Task: estimate the PBEsol result for a neutral rhodium-on-lanthanum antisite defect in LaRh4Si4Y (P4/mmm) (relative to the pure elements, supercell of 40 atoms).
Answer: E_form 3.00 eV

Task: estimate the BEEF-vdW result for a neutral vacancy on the zirconium sublattice (10-fold site) in CoSi3Zr3 (C2/m) (relative to the pure elements, supercell of 42 atoms) (remark: doubtful: it includes the strain energy of another functional's geometry).
Answer: E_form 3.76 eV

Task: estimate the r2SCAN result for a neutral Ni vacancy (site 2 of 2) in CsNiF3 (R3m) (30-atom cell, from the pure elements) (remark: doubtful: the run may have ended in a false, metastable or unconverged electronic or spin state).
Answer: E_form 4.43 eV

Q: What does r2SCAN+D3(BJ) give for neutral interstitial iridium in CuIrLa2Mg4 (Amm2) (relative to the pure elements, supercell of 24 atoms) (remark: doubtful: it includes the strain energy of another functional's geometry)?
A: The E_form is -0.44 eV.

Q: What does r2SCAN+rVV10 give for a neutral hafnium-on-barium antisite defect in Ba2FeHfO6 (Fm-3m) (relative to the pure elements, supercell of 30 atoms) (remark: doubtful: it includes the strain energy of another functional's geometry)?
A: The E_form is -2.00 eV.

Q: What does LDA give for a neutral vacancy on the arsenic sublattice in AlAsB4N4 (I-4m2) (relative to the pure elements, supercell of 50 atoms) (remark: doubtful: it includes the strain energy of another functional's geometry)?
A: The E_form is -2.28 eV.

Task: estimate the r2SCAN+D3(BJ) result for a neutral vacancy on the silver sublattice in AgBaLaS3 (C2/m) (relative to the pure elements, supercell of 36 atoms).
Answer: E_form 1.06 eV

Q: What does PET-OMat-S (machine-learned potential) give for a neutral vacancy on the nitrogen sublattice (next to 3 Ga and 1 In) in Al2Ga3In2N7 (Cm) (relative to the pure elements, supercell of 42 atoms)?
A: The E_form is 2.03 eV.

Q: What does PBEsol give for neutral interstitial strontium in As2LaO8Sr (I-4) (relative to the pure elements, supercell of 24 atoms)?
A: The E_form is -4.56 eV.

Task: estimate the PBEsol result for a neutral O vacancy in CdCoC2O6 (R-3) (40-atom cell, from the pure elements).
Answer: E_form 4.41 eV

Task: estimate the PBEsol result for a neutral aluminum-on-titanium antisite defect (next to 1 Ag, 5 Al, 6 Cu and 4 Ti) in AgAl4Cu3Ti4 (Amm2) (relative to the pure elements, supercell of 36 atoms).
Answer: E_form 0.32 eV

Task: estimate the SCAN+rVV10 result for a neutral boron interstitial defect in PdSbSr (P6_3/mmc) (relative to the pure elements, supercell of 24 atoms) (remark: doubtful: it includes the strain energy of another functional's geometry).
Answer: E_form 1.59 eV

Task: estimate the PBEsol+D3 result for a neutral vacancy on the calcium sublattice (10-fold site) in As3Ca2Zn2 (P-1) (relative to the pure elements, supercell of 28 atoms) (remark: doubtful: it includes the strain energy of another functional's geometry).
Answer: E_form 4.47 eV

Q: What does PET-OMat-S (machine-learned potential) give for a neutral vacancy on the phosphorus sublattice (next to 3 Al and 1 In) in AlIn2P3 (P2_1) (relative to the pure elements, supercell of 24 atoms)?
A: The E_form is 3.30 eV.

Q: What does HSE06 give for neutral interstitial scandium in B2BaO6Sc (R-3) (relative to the pure elements, supercell of 30 atoms) (remark: doubtful: it includes the strain energy of another functional's geometry)?
A: The E_form is -10.98 eV.

Task: estimate the PBEsol result for a neutral vacancy on the gallium sublattice in GaGeRu4Zn2 (P4/mmm) (relative to the pure elements, supercell of 32 atoms).
Answer: E_form 3.99 eV

Task: estimate the HSE06 result for a neutral vacancy on the oxygen sublattice (4-fold site) in In6O12Re (R-3) (relative to the pure elements, supercell of 38 atoms) (remark: doubtful: it includes the strain energy of another functional's geometry).
Answer: E_form 3.33 eV

Task: estimate the PET-OMat-S (machine-learned potential) result for a neutral nickel-on-yttrium antisite defect (14-fold site) in BiNi2Y5 (Fmmm) (relative to the pure elements, supercell of 32 atoms).
Answer: E_form 0.16 eV

Q: What does MS-B86bl give for a neutral nitrogen-on-phosphorus antisite defect (next to 4 Al) in Al2Ga3N2P3 (I-4m2) (relative to the pure elements, supercell of 50 atoms) (remark: doubtful: it includes the strain energy of another functional's geometry)?
A: The E_form is -1.13 eV.

Task: estimate the HSE06 result for a neutral hydrogen interstitial defect in Pb7Se3Te4 (Cm) (relative to the pure elements, supercell of 42 atoms) (remark: doubtful: it includes the strain energy of another functional's geometry).
Answer: E_form 1.68 eV

Task: estimate the LDA result for a neutral P vacancy (site 4 of 5) in In3Al3P5Sb (Cm) (36-atom cell, from the pure elements) (remark: doubtful: it includes the strain energy of another functional's geometry).
Answer: E_form 3.02 eV

Task: estimate the r2SCAN result for a neutral lithium interstitial defect in Fe4P12Th (Im-3) (relative to the pure elements, supercell of 34 atoms).
Answer: E_form 1.77 eV

Task: estimate the r2SCAN result for a neutral iridium-on-tin antisite defect (site 2 of 3) in AgIr3Sn4Sr2 (P-4m2) (relative to the pure elements, supercell of 30 atoms).
Answer: E_form 1.62 eV

Q: What does MACE-MPA-0 (machine-learned potential) give for a neutral vacancy on the indium sublattice (site 2 of 2) in GaIn2Sb3 (P2_1) (relative to the pure elements, supercell of 24 atoms)?
A: The E_form is 1.52 eV.